Calculated properties

hydrogenated amorphous silicon (a-Si:H) containing 10% hydrogen (H12Si108 supercell), reaction Si-H + CH3OH → Si-OCH3 + H2 of one molecule with one Si-H bond, at one 1.5 Å bond picked as typical, with the attacked Si bonded to H at 1.50, Si at 2.33, Si at 2.35 and Si at 2.48 Å, and the leaving H to 1 Si by PBE0-D3(BJ) on r2SCAN+rVV10 geometries (remark: barely checked against measurements; a learned potential made the glass; other bonds change too; some cells of the glass have a lower form; probably about 0.2 eV too low, to judge by coupled cluster on molecules; the highest of 2 saddles) → relative TS energy ΔETS (w.r.t. the gas-phase reactant and guest-free glass) 2.09 eV